First-principles data

At the DFT (PBE) level, intermetallic TbCoGa3 (#221) shows a unit-cell edge length a of 6.336 Å.